Simulation summary

Task: estimate the r2SCAN result for BaCaLaNbO6 (space group I-4, #82) (remark: doubtful: the cell and its end members may not have kept one structure).
Answer: excess enthalpy over a mechanical mixture of I4/m Ba2LaNbO6 and I4/m Ca2LaNbO6 -8.584 meV per atom